Relaxed structures from a DFT study of the recoil ejection of Si(OH)2 from the surface of amorphous SiO2 with 2.1 OSiMe3 and 2.1 OH per nm²

They can include metastable forms, forms that only their symmetry keeps from distorting, and reference structures, such as a clean host or a free molecule. Many lattices were held, and may come from another functional. Learned potentials proposed many of the starting structures, and made any amorphous part.

A slab (9 C, 36 H, 60 O and 32 Si atoms), relaxed in PBEsol with the first 34 atoms held:
137
Lattice="12.0482 0 0 -0.1842 12.0409 0 0 0 27.6" pbc="T T F"
H 6.495 8.504 2
H 1.397 2.37 2.221
H 5.891 4.253 2.189
H 11.44 11.547 2.236
O 0.269 11.59 2.618
O 0.771 2.226 2.933
O 8.161 3.645 3.092
H 10.633 4.226 3.212
Si 6.606 3.958 3.436
Si 6.571 8.685 3.449
Si 0.771 0.764 3.654
O 7.192 10.182 3.743
H 2.94 4.14 3.884
Si 9.444 3.98 4.027
O 5.941 2.668 4.147
O 7.549 7.546 4.092
O 5.076 8.57 4.086
O 2.237 0.405 4.21
O 6.488 5.182 4.481
O 9.145 0.083 4.704
O 11.695 0.874 4.784
O 9.067 5.368 4.81
O 3.884 10.753 4.875
O 9.703 2.679 4.951
Si 7.654 6.183 4.968
Si 7.948 10.878 5
Si 3.326 0.06 5.347
Si 10.2 1.178 5.301
Si 4.285 9.267 5.312
O 8.806 9.659 5.647
O 2.967 8.441 5.835
O 6.863 11.426 6.101
O 5.329 9.28 6.562
O 2.308 11.819 6.685
Si 3.005 4.296 5.342
O 2.971 5.901 5.452
O 4.477 1.164 5.665
Si 5.367 2.523 5.678
O 4.391 3.767 6.01
O 1.802 3.585 6.182
O 7.324 6.417 6.543
Si 2.836 7.02 6.592
O 6.536 2.613 6.821
O 10.343 1.086 6.918
Si 9.209 9.459 7.218
O 1.394 6.799 7.322
O 10.694 10.016 7.485
O 11.743 3.26 7.613
O 4.141 7.004 7.586
Si 1.318 3.313 7.717
O 9.036 7.939 7.725
Si 7.097 11.463 7.714
O 9.046 3.169 7.826
Si 4.969 8.385 7.918
Si 10.461 2.337 7.969
Si 7.604 2.425 8.036
Si 7.68 7.059 7.987
O 7.944 0.837 8.109
O 8.173 10.328 8.132
Si 2.024 0.286 8.157
O 2.004 1.924 8.264
O 0.324 11.831 8.395
O 6.421 7.981 8.516
O 1.726 4.577 8.692
O 5.836 11.26 8.722
Si 1.175 6.123 8.801
Si 11.409 10.608 8.819
O 3.966 9.225 8.876
O 7.972 5.995 9.165
O 2.782 11.615 9.285
O 11.707 6.137 9.403
O 0.24 9.357 9.36
O 10.733 1.809 9.473
O 7.074 2.77 9.541
O 1.965 7.186 9.777
O 10.305 11.228 9.872
Si 3.372 10.257 9.982
H 7.969 10.217 10.259
Si 1.145 8.479 10.394
Si 5.964 11.208 10.378
Si 10.294 0.689 10.56
H 4.249 3.408 10.82
Si 8.288 6.264 10.769
O 7.18 10.218 10.844
O 6.21 0.679 10.942
Si 7.327 1.85 10.886
Si 11.248 6.554 10.945
O 9.717 7.063 10.863
O 2.27 9.519 10.936
O 8.752 1.065 10.953
H 5.199 4.914 10.992
O 4.582 10.631 10.988
H 7.015 8.102 11.246
C 4.615 4.156 11.544
O 8.541 4.889 11.548
O 7.112 7.15 11.464
O 0.101 7.848 11.466
H 7.899 4.176 11.8
O 11.201 0.739 11.889
O 11.533 5.324 11.932
H 3.736 4.673 11.967
O 7.075 2.811 12.174
H 10.558 9.648 12.317
H 0.492 2.638 12.821
H 9.077 10.512 12.824
H 1.308 10.94 12.831
Si 5.635 3.387 12.898
H 1.903 3.722 12.924
H 4.484 1.19 12.952
C 10.129 10.305 13.092
Si 11.102 11.88 13.312
C 0.954 3.444 13.416
Si 11.865 4.917 13.514
H 6.656 5.524 13.629
C 0.858 11.551 13.631
H 1.61 0.453 13.702
C 4.775 1.946 13.701
H 9.72 3.715 13.842
H 1.6 6.627 13.834
H 10.119 9.734 14.038
C 6.199 4.655 14.133
H 3.858 2.291 14.211
H 9.485 1.131 14.424
H 1.195 3.047 14.418
C 10.253 4.528 14.361
H 9.594 5.414 14.351
C 0.664 6.355 14.352
H 0.017 7.249 14.36
H 5.42 1.458 14.451
H 0.989 11.004 14.582
C 10.525 0.861 14.674
H 5.336 5.021 14.716
H 11.086 1.793 14.85
H 6.934 4.233 14.84
H 10.412 4.229 15.412
H 0.912 6.106 15.398
H 10.507 0.288 15.618

A slab (9 C, 36 H, 60 O and 32 Si atoms), relaxed in RPBE with the first 34 atoms held:
137
Lattice="12.0482 0 0 -0.1842 12.0409 0 0 0 27.6" pbc="T T F"
H 6.495 8.504 2
H 1.397 2.37 2.221
H 5.891 4.253 2.189
H 11.44 11.547 2.236
O 0.269 11.59 2.618
O 0.771 2.226 2.933
O 8.161 3.645 3.092
H 10.633 4.226 3.212
Si 6.606 3.958 3.436
Si 6.571 8.685 3.449
Si 0.771 0.764 3.654
O 7.192 10.182 3.743
H 2.94 4.14 3.884
Si 9.444 3.98 4.027
O 5.941 2.668 4.147
O 7.549 7.546 4.092
O 5.076 8.57 4.086
O 2.237 0.405 4.21
O 6.488 5.182 4.481
O 9.145 0.083 4.704
O 11.695 0.874 4.784
O 9.067 5.368 4.81
O 3.884 10.753 4.875
O 9.703 2.679 4.951
Si 7.654 6.183 4.968
Si 7.948 10.878 5
Si 3.326 0.06 5.347
Si 10.2 1.178 5.301
Si 4.285 9.267 5.312
O 8.806 9.659 5.647
O 2.967 8.441 5.835
O 6.863 11.426 6.101
O 5.329 9.28 6.562
O 2.308 11.819 6.685
Si 2.949 4.297 5.336
O 2.829 5.907 5.447
O 4.477 1.176 5.688
Si 5.352 2.555 5.692
O 4.359 3.805 6.006
O 1.76 3.543 6.18
O 7.343 6.39 6.566
Si 2.786 7.023 6.611
O 10.357 1.117 6.937
O 6.516 2.685 6.855
Si 9.234 9.466 7.225
O 1.365 6.832 7.427
O 10.727 10.017 7.524
O 4.138 6.964 7.563
O 11.749 3.286 7.713
O 9.067 7.935 7.733
Si 7.101 11.471 7.728
Si 1.336 3.305 7.753
O 9.041 3.197 7.91
Si 4.964 8.356 7.918
Si 10.459 2.344 8.04
Si 7.706 7.048 8.014
O 7.916 0.868 8.112
Si 7.575 2.462 8.088
O 8.196 10.343 8.133
Si 2.063 0.266 8.19
O 2.035 1.913 8.301
O 6.415 7.947 8.537
O 0.376 11.781 8.489
O 1.81 4.569 8.719
O 5.862 11.247 8.775
Si 1.217 6.103 8.914
O 3.952 9.185 8.896
Si 11.42 10.578 8.901
O 8.033 6.019 9.227
O 2.861 11.621 9.314
O 0.204 9.288 9.458
O 10.735 1.799 9.56
O 7.026 2.792 9.604
O 11.786 6.018 9.631
O 2.018 7.173 9.889
Si 3.405 10.239 10.022
O 10.314 11.219 9.967
Si 5.989 11.201 10.441
Si 1.17 8.468 10.503
H 8.066 10.306 10.507
Si 10.271 0.689 10.669
Si 8.349 6.241 10.848
O 6.166 0.682 11.005
O 8.717 1.097 11.034
Si 7.273 1.877 10.97
O 9.783 7.043 11.003
O 2.279 9.552 11.002
O 7.211 10.235 10.966
O 4.625 10.561 11.046
H 3.988 3.375 11.125
H 5.015 4.827 11.174
Si 11.319 6.518 11.162
H 7.011 8.015 11.372
O 8.615 4.821 11.577
O 7.146 7.075 11.593
O 0.18 7.837 11.636
C 4.444 4.12 11.794
H 7.916 4.222 11.911
O 11.11 0.689 12.06
O 6.983 2.812 12.283
H 3.631 4.696 12.26
O 11.563 5.366 12.268
H 10.372 9.597 12.61
Si 5.557 3.334 13.094
H 1.239 10.91 13.089
H 4.422 1.097 13.226
H 0.504 2.71 13.253
H 8.952 10.435 13.283
H 1.937 3.744 13.352
C 10.03 10.258 13.417
Si 11.006 11.866 13.524
C 0.977 3.513 13.833
C 4.784 1.845 13.946
Si 11.925 5.036 13.877
H 6.58 5.48 13.901
C 0.776 11.526 13.874
H 1.536 0.419 13.953
H 1.725 6.728 14.159
H 9.731 3.927 14.348
C 6.118 4.598 14.368
H 10.153 9.706 14.364
H 5.516 1.352 14.606
H 3.933 2.158 14.57
H 9.411 1.167 14.689
C 0.797 6.469 14.691
H 1.192 3.134 14.845
C 10.325 4.722 14.818
H 0.178 7.377 14.75
H 0.887 10.985 14.828
C 10.443 0.858 14.913
H 5.245 4.947 14.945
H 9.702 5.628 14.86
H 11.03 1.759 15.133
H 6.837 4.162 15.079
H 1.07 6.184 15.722
H 10.416 0.247 15.831
H 10.545 4.418 15.855
